Q: What does HSE give for tetragonal Ge1 Rb2 S4 Zn1 [I4̄2m]?
A: The volume is 25.8 Å³/atom.

Q: What does GGA-PBEsol give for monoclinic As2 Cs1 K1 O4 [C2]?
A: The hole mass (harmonic mean over directions) is 2.981 m_e, the shear modulus (Hill average) is 10.58 GPa, the Young's modulus (Hill average) is 27.48 GPa, the Poisson's ratio (Hill average) is 0.299 and the longitudinal speed of sound in a polycrystal is 3.039 km/s.

Q: What does vdW-DF2 give for indium nitride (InN)?
A: The lowest optical phonon at the zone centre (negative if imaginary) is 82.77 cm⁻¹.

Q: What does r²SCAN give for Zn4S3Se [P-4m2] (at 4 GPa)?
A: The static dielectric constant is 8.3.